DFT results

SiH₃SiHSiH₃(ads) on CoSi₂(111) (Si-term., 1.8 PF₃/nm² preadsorbed), 1.12 nm² surface supercell by rev-vdW-DF2 (remark: this method missed its lab check on clean surfaces; an adsorbed state may be short-lived; a bond is so stretched that an adsorbate may be little more than its pieces) → ΔE_ads relative to the clean surface (positive = weaker adsorption) 0.42 eV
MoI4 adsorbed on Si-terminated Mo3Si(110) precovered with 17.7 Si per nm², 1.35 nm² cell by r2SCAN+rVV10//rev-vdW-DF2 (remark: the same calculation in rev-vdW-DF2 missed its lab check on clean surfaces; the surface itself rearranges; it may split as it lands; the search may have missed a lower arrangement of the layer) → ΔE_ads relative to the clean surface (positive = weaker adsorption) 0.65 eV
NH2NH adsorbed on Ir(111) precovered with 1.9 hfac per nm², 1.61 nm² cell, hfac: hexafluoroacetylacetonate by rev-vdW-DF2 (remark: this method missed its lab check on clean surfaces; the clean surface's cell may differ in width) → ΔE_ads relative to the clean surface (positive = weaker adsorption) -0.24 eV
Ni/Si-terminated NiSi(111) precovered with 1.9 (EtCp) per nm², with Si₂Cl₆ adsorbed, 1.54 nm² surface supercell by optB88-vdW//rev-vdW-DF2 (remark: the same calculation in rev-vdW-DF2 missed its lab check on clean surfaces; the clean surface's cell may differ in width) → ΔE_ads relative to the clean surface (positive = weaker adsorption) -0.14 eV
N₂/Ru(0001) with 2.5 acac nm⁻² preadsorbed, 1.59 nm² cell, acac: acetylacetonate by RPBE//rev-vdW-DF2 (remark: the same calculation in rev-vdW-DF2 missed its lab check on clean surfaces; the clean surface's cell may differ in width) → ΔE_ads relative to the clean surface (positive = weaker adsorption) 0.30 eV
MoO₂(acac)2 on Mo(321) with 5.4 Al/nm² preadsorbed, 1.67 nm² cell, acac: acetylacetonate by r2SCAN+rVV10//rev-vdW-DF2 (remark: the same calculation in rev-vdW-DF2 missed its lab check on clean surfaces; an adsorbed state may be short-lived; the clean surface was searched harder than the layer) → ΔE_ads relative to the clean surface (positive = weaker adsorption) 1.20 eV
Ni(CH2CHCH2)Cp adsorbed on Al/Ni-terminated NiAl(110) precovered with 12.8 Al per nm², 0.94 nm² surface supercell by RPBE//rev-vdW-DF2 (remark: the same calculation in rev-vdW-DF2 missed its lab check on clean surfaces; it binds differently on the clean surface) → ΔE_ads relative to the clean surface (positive = weaker adsorption) -0.78 eV
TaBr₅ adsorbed on silicon-terminated TaSi₂(10-12) after deposition of 11.8 at./nm² of silicon, 1.53 nm² surface supercell by rev-vdW-DF2 (remark: this method missed its lab check on clean surfaces; an adsorbed state may be short-lived; the clean surface was searched harder than the layer) → ΔE_ads relative to the clean surface (positive = weaker adsorption) 0.63 eV
Co/Si-terminated CoSi(100) precovered with 1.9 (EtCp) per nm², with Si₂Cl₆ adsorbed, 1.56 nm² surface supercell by optB88-vdW//rev-vdW-DF2 (remark: the same calculation in rev-vdW-DF2 missed its lab check on clean surfaces; an adsorbed state may be short-lived; the clean surface's cell may differ in width) → ΔE_ads relative to the clean surface (positive = weaker adsorption) 0.10 eV
HCOOH adsorbed on the (211) face of rhodium already covered with 1.7 cyclopentadienyl ligands per square nanometer, 1.78 nm² surface supercell by optB88-vdW//rev-vdW-DF2 (remark: the same calculation in rev-vdW-DF2 missed its lab check on clean surfaces; the search may have missed a lower arrangement of the layer; the clean surface's cell may differ in width) → ΔE_ads relative to the clean surface (positive = weaker adsorption) -0.01 eV
Si₃H₈ on the Si-terminated RhSi(011) surface (MnP type, axes b < a < c) with a precoverage of 7.6 Cl per nm², 1.58 nm² surface supercell by rev-vdW-DF2 (remark: this method missed its lab check on clean surfaces; an adsorbed state may be short-lived; it may split as it lands; it binds differently on the clean surface) → ΔE_ads relative to the clean surface (positive = weaker adsorption) 0.74 eV
Ni(CH₂CHCH₂)₂ adsorbed at 5.7 Cl nm⁻² precoverage on the Ni-terminated δ-Ni₂Si(100) surface (axes b<a<c), 1.05 nm² surface supercell by r2SCAN+rVV10//rev-vdW-DF2 (remark: the same calculation in rev-vdW-DF2 missed its lab check on clean surfaces; it binds differently on the clean surface) → ΔE_ads relative to the clean surface (positive = weaker adsorption) 1.35 eV